Simulation summary

Ga$_2$At$_3$ (I4$_1$/amd), -0.75% (110) biaxial strain; r2SCAN meta-GGA; lowest zone-centre optic mode frequency (negative when imaginary): -45.68 1/cm
MoCu$_6$Zn intermetallic (P4/mmm); r2SCAN meta-GGA (remark: without LO-TO splitting); maximum zone-center phonon frequency (no LO-TO splitting): 248 1/cm
SrCaAuSb (F-43m); GGA-PBEsol; reciprocal of the direction-averaged inverse hole effective mass: 0.095 m_0; Hill shear modulus: 24.61 GPa; E$_{VRH}$: 62.78 GPa; elastic constant C$_{11}$: 92.88 GPa; elastic constant C$_{12}$: 23.54 GPa
W$_2$Co$_6$Al$_3$Cu intermetallic (I4mm); PET-OMat-S (machine-learned potential); volume: 12 A^3/atom
ScTa$_3$Zr$_2$ intermetallic (P$\bar{6}$2m); HSE06 hybrid DFT; lowest zone-centre optic mode frequency (negative when imaginary): 49.05 1/cm
Mg3ZnO4 (P3m1), -1% uniaxial strain along [0001]; HSE06 hybrid DFT; calculated E$_g$: 3.8 eV
yttrium gold silicide YAu$_2$Si$_2$ (I4/mmm), sheared by +4.5% between the [110] and [001] axes; r2SCAN meta-GGA; lowest zone-centre optic mode frequency (negative when imaginary): 45.31 1/cm
Co$_4$CuAgAl$_2$ intermetallic (Cmmm), +4.5% (001) biaxial strain; r2SCAN meta-GGA; volume: 13 A^3/atom